interstitial H near the Si<sub>3</sub>N<sub>4</sub>/Si(111) interface, bonded to 1 Si (charge +1) or 1 Si (charge -1), 2.4 Å into Si from interface 2 by r2SCAN (remark: one site in one model; one charge is only metastable; the same calculation in HSE06 missed its lab check) → defect level (+1/0) above E<sub>V</sub> of silicon 1.34 eV, defect level (+1/-1) above E<sub>V</sub> of silicon 1.10 eV, defect level (0/-1) above E<sub>V</sub> of silicon 0.86 eV
V_Si plus added H close to the interface between Si<sub>4</sub>O<sub>5</sub>N<sub>2</sub> and Si(001), depth in Si = 3.4 Å, relative to interface 1 by HSE06 (remark: one site in one model; one charge is only metastable; this method missed its lab check) → defect level (-1/-2) above E<sub>V</sub> of silicon 1.31 eV